compound; space group; case; functional; atomic volume [A^3/atom]
Ba2NiCuAs2; P-6m2; -; r2SCAN; 24.5
Sr3Mg2Sb4; C2/m; -; MACE-MPA-0 (machine-learned potential); 32.5
HfFeHg4; F-43m; -; PBEsol; 20.1
PdPt5Ge3; Amm2; -; r2SCAN; 15.4
Ir3Al; I4/mcm; -1% biaxial strain in the (001) plane; PET-MAD-S 1.6 (machine-learned potential); 13.8
Ti4AlC2Se; P-6m2; -; r2SCAN; 13.7
Ca2CdAsSb; Cmc21; -; PET-OMat-S (machine-learned potential); 28.4
Ba3ScAl2O9; P-3m1; -; PBEsol; 12.6
CaGe2P2; R-3m; (0001) biaxial strain, ε = -0.8%; PBEsol; 19.9
NiCuAl; Imma; -; r2SCAN; 12.3
TiSnPtTe6; R3; -; rev-vdW-DF2; 28.4
MgZrPt; P-62m; -; r2SCAN; 18.9
C10H8BrSb3O2; P21/m; -; rVV10; 14.1
TiNb4N5; C2/m; at 6 GPa; r2SCAN; 10.3
ordered Ba0.25Sr0.5Ca0.25MgCoGa2; I4/mmm; -; MACE-MPA-0 (machine-learned potential); 21.3
Co2Pd3Fe; Pmm2; -1% axial strain in the [001] direction; PBEsol; 12.9